DFT results

At the PBEsol level, the band of the umbrella of CH3 bonded to Si (one mode per cell) at the reacting site after the step SiH3CH3(g) → SiH2CH3* + H* (at the two atoms of one dimer (bare Si and bare Ge)) on adsorbate-free Si(001)-(2x1) (2.4 nm² supercell) (remark: the product may have lower forms) shows a harmonic vibrational frequency of 1207 1/cm. At the RPBE at r2SCAN's lattice level, a boron substitutional on silicon next to a sulfur substitutional on oxygen (B(Si)–S(O)) in low quartz (SiO2) (charge +2, C1 symmetry, local vibrational mode: the highest of 2) (remark: its lab check passed, but had no case like this) shows a harmonic frequency of 1445 1/cm. At the PBEsol level, the band of the Si-F stretch of F bonded to Si (mixed with the motion of the slab's own bonds; 9 modes per cell) on β-Si3N4(0001) with 6.0 F and 6.0 NH per nm² (1.5 nm² supercell) (remark: such values missed their lab check in r2SCAN+rVV10) shows a harmonic vibrational frequency (intensity-weighted average) of 858 1/cm.